Q: What does r2SCAN+SOC give for Ba1 Hf2 Pb1 S8 Sr2 (Amm2, No. 38) (remark: doubtful)?
A: The hole effective mass m_h* harmonically averaged over directions is 0.971 m_0.

Q: What does PBEsol+D3(BJ) give for ordered ZnS0.2Se0.8 (I-4, No. 82)?
A: The hole effective mass m_h* harmonically averaged over directions is 0.246 m_0.

Task: estimate the r²SCAN result for Bi1 In3 S6 (P2_1/m, No. 11).
Answer: hole effective mass m_h* harmonically averaged over directions 3.490 m_0

Task: estimate the r²SCAN result for ordered Ba0.75Sr0.25O2 (Immm, No. 71).
Answer: hole effective mass m_h* harmonically averaged over directions 2.848 m_0

Q: What does r²SCAN give for Ac1 H1 O2 (P2_1, No. 4) (remark: doubtful)?
A: The hole effective mass m_h* harmonically averaged over directions is 1.882 m_0.

Task: estimate the r2SCAN+D3(BJ) result for a sheet of O2 Sn1 (P-3m1, No. 164) (layer count 2) (remark: doubtful).
Answer: hole effective mass m_h* harmonically averaged over directions 4.102 m_0

Q: What does GGA-PBEsol give for ordered Sn0.75Si0.25O2 (P3m1, No. 156)?
A: The hole effective mass m_h* harmonically averaged over directions is 2.976 m_0.

Q: What does r2SCAN+rVV10 give for Ba1 Cr1 O4 Sr1 (P2_1/m, No. 11) (remark: doubtful)?
A: The hole effective mass m_h* harmonically averaged over directions is 5.044 m_0.

Q: What does LAK give for ordered Al0.75Ga0.25SI (Cm, No. 8)?
A: The hole effective mass m_h* harmonically averaged over directions is 0.802 m_0.

Q: What does GGA-PBEsol give for As1 Cs1 Zn1 (C2/m, No. 12) (remark: doubtful)?
A: The hole effective mass m_h* harmonically averaged over directions is 0.285 m_0.

Q: What does SCAN give for ordered CuIn0.25Ga0.25Al0.5S2 (Amm2, No. 38)?
A: The hole effective mass m_h* harmonically averaged over directions is 0.582 m_0.

Q: What does LDA give for a sheet of ordered InSe0.75S0.25 (P2/m, No. 10) (layer count 2)?
A: The hole effective mass m_h* harmonically averaged over directions is 3.324 m_0.

Q: What does GGA-PBEsol give for Al2 As2 Ga3 In1 Sb4 (P1, No. 1) (remark: doubtful: the gap is so narrow that the bands may be inverted)?
A: The hole effective mass m_h* harmonically averaged over directions is 0.061 m_0.

Q: What does r2SCAN+rVV10 give for In3Ga3SSe5 (Cm)?
A: The hole effective mass m_h* harmonically averaged over directions is 0.304 m_0.

Q: What does LAK give for InBN2 (I-42d) (remark: doubtful)?
A: The hole effective mass m_h* harmonically averaged over directions is 0.506 m_0.

Task: estimate the TASK result for Cl6 Na2 Pd1 (R-3, No. 148).
Answer: hole effective mass m_h* harmonically averaged over directions 4.103 m_0

Task: estimate the r²SCAN result for Cd4ZnS4Te (Imm2) (remark: doubtful).
Answer: hole effective mass m_h* harmonically averaged over directions 0.548 m_0

Q: What does r²SCAN give for Cs2SnCl2I2 (I4/mmm)?
A: The hole effective mass m_h* harmonically averaged over directions is 0.283 m_0.

Q: What does HLE16 give for Ag1 Cl5 K4 (I4, No. 79) (remark: doubtful)?
A: The hole effective mass m_h* harmonically averaged over directions is 3.747 m_0.

Task: estimate the GGA-PBEsol result for ordered Hf0.5Ti0.5NiSi (R3m, No. 160).
Answer: hole effective mass m_h* harmonically averaged over directions 0.939 m_0, Hill-averaged shear modulus G_H 96.29 GPa, E_VRH 242.6 GPa, elastic modulus C11 299.3 GPa and elastic modulus C12 101.5 GPa

Task: estimate the GGA-PBEsol result for Li2HgSiSe4 (I-42m).
Answer: hole effective mass m_h* harmonically averaged over directions 1.269 m_0, Hill-averaged shear modulus G_H 14.11 GPa, E_VRH 37.61 GPa, elastic modulus C11 55.45 GPa and elastic modulus C12 37.60 GPa

Task: estimate the rev-vdW-DF2 result for As2 O1 Se2 (C2/m, No. 12) (remark: doubtful).
Answer: hole effective mass m_h* harmonically averaged over directions 0.631 m_0

Q: What does HSE06 give for Mg2 O8 Sn3 (C2/m, No. 12) (remark: doubtful)?
A: The hole effective mass m_h* harmonically averaged over directions is 3.020 m_0.

Task: estimate the BEEF-vdW result for a sheet of ordered WS1.5Te0.5 (C2/m, No. 12) (1-layer-thick film) (remark: doubtful).
Answer: hole effective mass m_h* harmonically averaged over directions 0.503 m_0